Calculated properties

[PBEsol] RuNiAl2 [P4/mmm], under biaxial strain of +1% in the (110) plane: volume = 12.7 Å³/atom
[PBEsol] InGa3AlP5 [R3m] (remark: without LO-TO splitting): highest zone-center phonon = 450 cm-1
[PBE] ZrNiSi4 [Amm2], under an applied pressure of 4 GPa: volume = 14.2 Å³/atom
[PBEsol] RuCo2PtSi8 [P2/m]: density = 6.374 g/cm³, mean distance to the nearest neighbour = 2.307 Å, lattice constant a = 6.612 Å, lattice constant b = 3.809 Å, lattice constant c = 6.965 Å, β of the conventional cell = 108.4 °
[PBE] ordered Sn1.5Ge1.5N4 [C2]: electron effective mass = 0.11 m_e
[MACE-MPA-0 (machine-learned potential)] Li2TaNbO6 [R-3], under uniaxial strain of +1% in the [11-20] direction: volume = 11.1 Å³/atom
[AM05] LiBiO3 [R-3c] (remark: doubtful): hole mass (harmonic mean over directions) = 2.787 m_e
[PET-OMat-S (machine-learned potential)] wurtzite-derived MgGeN2, under biaxial strain of +2% in the (001) plane: volume = 12.4 Å³/atom
[vdW-DF-C09] rutile-type IrO2, under biaxial strain of +1.5% in the (001) plane (remark: without LO-TO splitting): highest zone-center phonon = 732 cm-1 [measured: unstrained IrO2 (rutile, P42/mnm): highest zone-centre phonon = 752 cm⁻¹ (A1g, highest of Raman-active modes only, Raman scattering)]
[PBEsol] CuSbF4 [Cmmm] (remark: doubtful): shortest distance from Cu to its first shell of neighbours = 2.146 Å
[PBEsol] TiReS4, sheet: density of states within about 0.2 eV of the Fermi level = 0.320 states/eV per atom
[SevenNet-l3i5 (machine-learned potential)] FeCoPdAu [Pmmm]: formation energy = 0.06 eV/atom